B on the N site in BN (space group F-43m, cubic) (charge +3, spin 1/2, about C1 symmetry, nucleus: B with 4 N at 1.54 to 1.55 Å, 3.53 Å from the atom with the most spin) was studied in r2SCAN on HSE06 geometries (remark: this charge is never the stable one; in a test radical the isotropic part was over 25% off the all-electron value), where its a_iso(¹¹B) equals 19.0 MHz and its b(¹¹B) (A∥ = a + 2b) equals 4.23 MHz.